DFT results

anisotropic Eliashberg theory in r2SCAN run on Sc3As2S (Immm) finished: anisotropic Eliashberg T_c (r2SCAN, with any spin-orbit correction) = 0.0 K
r2SCAN+rVV10 run on GdNa2KBr6 (R3) finished: enthalpy of formation = -1.95 eV atom⁻¹
r²SCAN run on Y3AlO6 (Pnnm) finished: enthalpy of formation = -3.63 eV atom⁻¹
r²SCAN run on AlB (R-3m) finished: r2SCAN resistivity of a square wire of width 8 nm at 300 K = 11.2 micro-ohm cm
anisotropic Eliashberg theory in PBEsol run on HoCd2 (P6/mmm) finished: superconducting critical temperature T_c (anisotropic Migdal–Eliashberg) = 0.5 K
r²SCAN run on Cr4AlS8 (F-43m) finished: enthalpy of formation = -1.03 eV atom⁻¹
a photodiode's simulation (drift-diffusion, with HSE06's gap and carriers and r2SCAN+rVV10's spectrum) run on Cs2Cu2ZrSe4 (C222) finished: bandwidth × quantum efficiency = 0.00 GHz
r²SCAN run on AlCo3 (Fm-3m) finished: maximum local magnetic moment = 2.10 Bohr magnetons, magnetic polarization J = 1.26 T, absolute value of the spin polarization at E_F = 58 %, energy by which FM order is favored over the best competing order = 95 meV per magnetic atom
phonons at Γ and the response to a field (r2SCAN+rVV10) run on MgCdZn2Te4 (I-4), temperature: 900, bands: hse06, carriers: electrons, doping: 19 finished: ε_s (AMSET input) = 9.5, effective polar optical phonon energy ħω_po = 25 meV
HSE06 run on LiBeAs (P4/nmm) finished: calculated smallest direct band-gap energy E_g,dir = 1.92 eV
r²SCAN run on zinc-blende magnesium selenide finished: total magnetic moment per atom = 0.00 μ_B/atom
r2SCAN+DMFT at 600 K with no U on the anions run on delta′-dititanium nitride finished: DMFT optical spectral weight below 0.5 eV relative to band theory = 95 %, T_vis of a 10 nm metal film from DMFT = 25 %, DMFT solar absorptance of a flat surface = 43.4 %, DMFT absorption coefficient at 5000 nm = 26.3 per μm, R(5000 nm) from DMFT = 86 %, E_g from paramagnetic DMFT optics = 0.0 eV
r²SCAN run on Nb5TaC4 (C2/m) finished: rigidity modulus = 140 GPa, Young modulus = 353 GPa
r²SCAN run on Fe2Co3Al (P-3m1), (01-11) surface finished: surface energy = 2.87 J/m2
r²SCAN run on (311)-oriented Sc5As2 surface (C2/c) finished: WF = 3.55 eV
r2SCAN0 run on MgGaF5 (C2/c) (remark: without LO-TO splitting) finished: highest-frequency Γ mode without LO–TO splitting = 714 cm⁻¹
r2SCAN+rVV10, with independent particles run on CuPt-ordered In2SbAs (R3m) finished: imaginary refractive index k of the film at 193 nm = 2.23, thin-film refractive index (n) at λ = 193 nm = 0.93
r²SCAN run on Sn4RhNi (P4/mmm) finished: RMS Fermi velocity v_F,rms = 7.63 10⁵ m/s
Boltzmann equation in PET-MAD, on a structure that the potential relaxed and DFT didn't run on InMgF5 (C2/c), temperature: 300 finished: coherence (tunnelling) conductivity normalised to total κ_L at 300 K (BTE, MLIP force constants) = 19.39 %, 4ph share of the total scattering rate of heat-carrying phonons at 300 K (phonon BTE with an ML potential) = 17.3 %, phonon mean free path at which the normalized cumulative κ_L reaches 0.5 (BTE with an MLFF, T = 300 K) = 7.6 nm, MLIP lattice thermal conductivity in the a direction at 300 K from the phonon BTE = 4.03 W/(m K), lattice thermal conductivity along the b axis at 300 K from the Boltzmann transport equation with a machine-learning potential = 2.16 W/(m K), c-axis lattice thermal conductivity at 300 K from the Boltzmann transport equation with a machine-learned potential = 2.52 W/(m K)
r²SCAN run on potassium dititanate (C2/m) finished: bulk modulus = 69 GPa
r2SCAN+rVV10 run on ErLi2NaI6 (C2) finished: static ε_r = 8.1
PBEsol run on Ti2C (Fd-3m) finished: cell volume per atom = 13.0 Å3/atom
HSE06 run on HgMoO4 (C2/c) finished: calculated smallest direct band-gap energy E_g,dir = 3.84 eV
r²SCAN run on WFe (Pm-3m) finished: intermediate-to-maximum principal plasma frequency ratio = 1, α_sol (flat surface) = 38 %, daylight transmittance at a film thickness of 10 nm = 25 %, −Re(ε)/Im(ε) at a wavelength of 633 nm = 0.00, spectral reflectance at 633 nm = 52 %, reflectivity difference ΔR between polarisations at λ = 633 nm = 0 points